Simulation summary

Compound	Space group	Method	Incompressibility [GPa]
TaAu3S3Te	R3m	PET-MAD-S 1.6 (machine-learned potential)	39
In2Al5P3As4	R3m	PBEsol	72
Rb2TeBr4	I4/mmm	PBEsol	10
AlPd	R-3m	r²SCAN	172